According to DFT (PBEsol), a nanosheet of MnNiCl₄ has an ionization potential of 5.95 eV.
At the PBE0@PBE level, the (11-20) surface of AlH3 (R-3c) (11.2 Å film) shows an ionization potential of 7.66 eV.
At the DFT (PBEsol) level, the ordered AlP₀.₂₅As₀.₅Sb₀.₂₅ (0 1 0) surface (Cm) (4.1 Å thick film) shows an ionization potential of 5.60 eV.
At the RPBE level, the monoclinic HfO₂ (0 0 1) surface (P2₁/c) (7.9 Å thick film) shows an ionization potential of 6.88 eV.
According to DFT (PBEsol), the (11-20) surface of Cd2SeTe (R3m) (8.9 Å film) has an ionization potential of 5.46 eV.
At the PBE+D3(BJ) level, the ordered Mg₀.₂₅Cd₀.₇₅O (0 1 0) surface (Amm2) (8.7 Å thick film) shows an ionization potential of 5.29 eV.
According to DFT (PBEsol), a (110) film of YScN2 (about 10 Å thick ({100} on the underlying cubic axes), with In for the outermost Y) has an ionization potential of 4.29 eV.
According to HSE06+D3(BJ), the rock salt ScN (0 0 1) surface (Fm3̄m) (4.5 Å thick film) has an ionization potential of 3.88 eV.